Calculated properties

pristine TiN(100), H2 adsorbed on a full inhibitor layer of trimethoxy(phenyl)silane (bound by SiPh(OMe)3 → SiC8H11O2* + CH3O*; 1.1 per nm²), supercell area of 1.78 nm²
functional: optB88-vdW//r2SCAN+rVV10
remark: r2SCAN+rVV10 missed its lab check on layers' densities and losses
adsorption energy of the intact molecule, negative when bound: -0.15 eV

amorphous HfO2 surface bearing 6.7 OH groups per nm², (cyclopentadienyl)tris(dimethylamido)zirconium adsorbed on a full inhibitor layer of aniline (bound by aniline + OH* → C6H6N* + H2O; 4.2 per nm²), less one molecule per cell,, supercell area of 1.19 nm²
functional: ωB97M-V//r2SCAN+rVV10
remark: not checked against measurements; one patch of a glass that a learned potential made
adsorption energy of the intact molecule, negative when bound: -0.93 eV

bare W(110) slab, bis(tert-butylimido)bis(dimethylamido)molybdenum adsorbed on a full inhibitor layer of aniline (bound by aniline → C6H6N* + ½ H2; 2.7 per nm²), supercell area of 1.48 nm²
functional: r2SCAN+rVV10
remark: not checked against measurements
adsorption energy of the intact molecule, negative when bound: -1.08 eV